Computed values

Calculations on HfTe (space group P$\bar{3}$m1) with r2SCAN+D4 yield an E$_{f}$ of -0.60 eV per atom.
With r2SCAN+rVV10, we obtain for Nb$_{3}$TeI$_{3}$Cl$_{4}$ (space group P3m1) a cell volume per atom of 28.3 Å^3/atom.
With r2SCAN+rVV10, we obtain for Rb3Ag2GaSeS3 (space group P21/c) a crystal density of 3.95 g/cm3 and a cohesive energy of 3.33 eV per atom.
Calculations on Te$_{3}$Se (space group P3$_{1}$21) (wavelength: 940, thickness: 600, diameter: 5, bias: 1.2, gap: HSE06, bands: hse06) with HSE06, with r2SCAN's spin-orbit correction yield a computed photodiode E$_{g}$ of 0.67 eV.
Calculations on Li2ZnGa (space group F-43m) with r²SCAN yield a bulk modulus B$_{0}$ of 51 GPa.
With DD-r2SCANH with spin-orbit coupling, we obtain for SrHgO2 (space group R-3m) a DD-r²SCANH E$_{g}$(min. direct) − E$_{g}$(fundamental) of 0.21 eV.
With HSE, we obtain for Zn4In5RhV2O18 (space group C2/m) a cell volume per atom of 11.6 Å^3/atom.
Calculations on LaCu$_{7}$O$_{12}$ (space group Im$\bar{3}$) with r2SCAN+U yield a four-phonon contribution to the total scattering rate of heat-carrying phonons at 300 K (BTE, r2SCAN+U) of 3.4 %.